DFT results

O$_6$SbTlW (Ima2, no. 46); r2SCAN meta-GGA; magnetic moment per atom 0.00 μ_B/atom
Ba(N$_3$)$_2$ (barium azide) (P2$_1$/m, no. 11); r2SCAN meta-GGA; magnetic moment per atom 0.00 μ_B/atom
B$_2$N$_3$Ni$_2$Pa$_3$ (I4/mmm, no. 139); r2SCAN meta-GGA (remark: the magnetic order is undecided); magnetic moment per atom 0.07 μ_B/atom
GaO$_3$Sc (P$\bar{3}$c1, no. 165); PBE0; magnetic moment per atom 0.00 μ_B/atom
Sr2YAg5Se6 (C2/m); r2SCAN meta-GGA; magnetic moment per atom 0.00 μ_B/atom
Au$_4$Ca$_8$Pd (R$\bar{3}$m, no. 166); r2SCAN meta-GGA (remark: the magnetic order is undecided); magnetic moment per atom 0.05 μ_B/atom
TaBO4 (I41/amd); HSE06 hybrid DFT; magnetic moment per atom 0.00 μ_B/atom
Ba$_2$Cu$_2$S$_5$Th (C2/m, no. 12); r2SCAN meta-GGA; magnetic moment per atom 0.00 μ_B/atom
Ni5B2 (C2/c); r2SCAN meta-GGA; magnetic moment per atom 0.00 μ_B/atom
BeCdSn2P4 (I-4); r2SCANh; magnetic moment per atom 0.00 μ_B/atom
Ba$_6$IrPd$_2$ (Pnnm, no. 58); r2SCAN meta-GGA (remark: the magnetic order is undecided); magnetic moment per atom 0.05 μ_B/atom
GaSi$_3$Ti$_2$ (C2, no. 5); r2SCAN meta-GGA; magnetic moment per atom 0.00 μ_B/atom
Sr$_3$N$_2$ (strontium nitride) (Ia$\bar{3}$, no. 206); r2SCAN+rVV10; magnetic moment per atom 0.00 μ_B/atom
FeMg$_5$Rh$_6$ (P4/mmm, no. 123); r2SCAN meta-GGA; magnetic moment per atom 0.38 μ_B/atom
ZnV2O6 (Pbcn); r2SCAN+U; magnetic moment per atom 0.00 μ_B/atom
thortveitite-type zinc pyrophosphate; HSE06 hybrid DFT; magnetic moment per atom 0.00 μ_B/atom
Zn3Hf2O7 (Cmc21); r2SCAN meta-GGA; magnetic moment per atom 0.00 μ_B/atom
NbIBr2Cl (C2/m); r2SCAN+rVV10; magnetic moment per atom 0.00 μ_B/atom
MoO$_4$W (P2$_1$/c, no. 14); r2SCAN+U; magnetic moment per atom 0.67 μ_B/atom
Be$_2$CuGaS$_4$ (I$\bar{4}$, no. 82); r2SCAN meta-GGA; magnetic moment per atom 0.00 μ_B/atom
OS$_4$Zn$_5$ (I$\bar{4}$m2, no. 119); r2SCAN meta-GGA; magnetic moment per atom 0.00 μ_B/atom
C$_4$Ni$_{13}$Y$_4$ (Cmmm, no. 65); r2SCAN meta-GGA (remark: the magnetic order is undecided); magnetic moment per atom 0.03 μ_B/atom
Cr$_2$Mg$_3$O$_7$ (Cmc2$_1$, no. 36); r2SCAN+U; magnetic moment per atom 0.00 μ_B/atom
AgGe$_2$Te$_3$ (C2/m, no. 12); r2SCAN+rVV10; magnetic moment per atom 0.00 μ_B/atom